Computed values

We ran DFT-r2SCAN on Ag2BaGeSi (space group I4mm) and found that its formation energy is -0.3 eV/atom.

We ran r2SCAN+rVV10 on Al2MgSeTe3 (space group R3m) and found that its magnetic moment is 0.0 μB/atom.

When the calcium yttrium selenide CaY2Se4 (space group I-42d) is calculated with r2SCAN+rVV10, the formation energy is -2.2 eV/atom.

When SrPb2Sn (space group P4/mmm) is calculated with DFT-PBEsol, the density is 8.81 g/cm³ and the states at Fermi level is 0.22 per eV per atom.

We ran r2SCAN+rVV10 on SnGeTe2 (space group Cm) and found that its computed band gap is 0.5 eV.

When the lead gold chloride PbAu2Cl8 (space group I422) is calculated with PBEsol, with the gap widened to HSE06's, the electronic permittivity with the gap widened to HSE06's is 4.4 and the static permittivity with the gap widened to HSE06's is 9.4.

When cuprous bromide-IV is calculated with r2SCAN+D4, the density-of-states mass of the electrons is 0.28 mₑ, the electrons' least distance to the next band, among the states near their edge is 2.84 eV, the electron mass in the lightest direction is 0.27 mₑ, the electron mass in the heaviest direction is 0.30 mₑ, the electrons' distance to the next band at their edge is 2.94 eV and the density-of-states mass of the holes is 3.14 mₑ. In the lab, CuBr (zinc blende, F-43m) shows an electron mass of 0.21 m_e.

We ran DFT-r2SCAN on the niobium zinc germanide NbZn2Ge (space group I4/mmm) and found that its volume is 16 Å³/atom.

We ran the Bethe-Salpeter equation (on r2SCAN's bands) on Br2NbS2 (space group C2/m) and found that its binding energy of the lowest singlet exciton by the Bethe-Salpeter equation is 0.568 eV, its separation of the lowest singlet from the first that isn't dark is 329 meV and its height of the lowest singlet exciton above the lowest triplet is 193.8 meV.

We ran r2SCAN+rVV10 on KSeTe (space group P41212) and found that its magnetic moment is 0.0 μB/atom.

When sphalerite zinc telluride is calculated with DD-RSH-CAM with spin-orbit coupling, the computed band gap is 2.4 eV. Experimentally, it has a band gap of 2.26 eV (298 K).

We ran DFT-r2SCAN on La4CH2Br2 (space group R-3m) and found that its root-mean-square Fermi velocity is 3.23 10⁵ m/s and its ratio of the middle to the lowest plasma frequency is 3.0.